First-principles data

Crystal	Space group	System	Functional	Remark	Result
TaW₂S₅Se	-	atomically thin sheet	DFT-PBE	-	density of states N(E) averaged over approximately EF ± 0.2 eV 0.338 states/eV per atom
monoclinic PdPtGeSi	P2₁/m, No. 11	-	DFT-r2SCAN	-	density of states N(E) averaged over approximately EF ± 0.2 eV 0.263 states/eV per atom
MnP-type tungsten phosphide	-	-0.5% uniaxial strain parallel to [100]	DFT-r2SCAN	-	density of states N(E) averaged over approximately EF ± 0.2 eV 0.374 states/eV per atom
cubic AuPdAl₂	Fm3̄m, No. 225	-	DFT (LDA)	-	density of states N(E) averaged over approximately EF ± 0.2 eV 0.206 states/eV per atom; average band velocity magnitude at EF 12.52 10⁵ m/s; VRH shear modulus G 37.63 GPa; Hill Young's modulus EH 105.0 GPa; C11 188.5 GPa; C12 157.8 GPa
PdIr3GeSi3	Pm	on the lattice of PdNi3GeSi3	DFT-PBE	-	density of states N(E) averaged over approximately EF ± 0.2 eV 0.298 states/eV per atom
trigonal ReWS₃Te	P3m1, No. 156	-	PBE+D3(BJ)	-	density of states N(E) averaged over approximately EF ± 0.2 eV 0.456 states/eV per atom
cubic NiSe (nickel(II) selenide)	Fm3̄m, No. 225	P = 3 GPa	DFT-r2SCAN	-	density of states N(E) averaged over approximately EF ± 0.2 eV 0.658 states/eV per atom; average band velocity magnitude at EF 7.468 10⁵ m/s
MgPd3	Cmmm	-3.6% uniaxial strain along [001]	LAK	doubtful: the average over energy may be far from the value at the Fermi level itself, and can even change the other way	density of states N(E) averaged over approximately EF ± 0.2 eV 0.638 states/eV per atom; average band velocity magnitude at EF 4.345 10⁵ m/s